crystal & system & functional & remark & result \\
\hline
H2 adsorbed on Si/Ti-terminated C54-TiSi2(131) (axes a < b < c) & - & detailed balance with unit sticking on RPBE//rev-vdW-DF2 & the same calculation in rev-vdW-DF2 missed its lab check on binding energies & log10(k$_d$/s⁻¹) for desorption at 200 °C 12.7; log10(k$_d$/s⁻¹) for desorption at 300 °C 12.8; log10(k$_d$/s⁻¹) for desorption at 400 °C 12.9 \\
a-InGaZnO$_4$ at a low density of 4.75 g/cm³ & O atom (bonded to 2 In and 2 Zn; 3.51 Å from the defect) at an O vacancy (charge 0; the missing O was bonded to 3 In and 1 Ga; nearest metals In at 2.0 Å, Ga at 2.0 Å, In at 2.2 Å, In at 2.5 Å and Zn at 3.5 Å) & r²SCAN & such values missed their lab check; a learned potential made the glass & ¹⁷O quadrupolar coupling constant C_Q 2.44 MHz; η (EFG) 0.44 \\